Simulation summary

LDA predicts that ordered Cu2Al0.5Ga0.5S3 in Cm, no. 8 (remark: doubtful: it includes the strain energy of another functional's geometry) has an energy relative to the composition-weighted average of Cu2AlS3 and Cu2GaS3 in their Imm2 forms of 0.683 meV per atom.